First-principles data

MnFe2Co [I4/mmm] was studied in PBEsol+SOC (remark: doubtful: the run may have ended in a false, metastable or unconverged electronic or spin state), where its magnetization M equals 0.46 μB per atom.
CaMn₂As₂ [P3̄m1, #164] was studied in N12 (remark: not the ground state), where its magnetization M equals 0.75 μB per atom.
Ti3Ru [Fm-3m] (at 10 GPa) was studied in DFT-PBEsol, where its magnetization M equals 0.00 μB per atom.
Within DFT-PBEsol, CsCl-type CoSi [Pm-3m] (+1.6% uniaxial strain along [001], other dimensions held) is found to have a magnetization M of 0.25 μB per atom.